C30H30N8O6 (P-1); r2SCAN+rVV10; effective mass of holes at 21° to the a-axis 23 m0; m*h (14° off [1−10]) 28 m0
lead diselenide (C2/m); r2SCAN+rVV10; effective mass of holes at 6° to the a-axis 0.60 m0; hole effective mass along the b axis 0.77 m0; hole mass 6° off the ab-plane normal 3.0 m0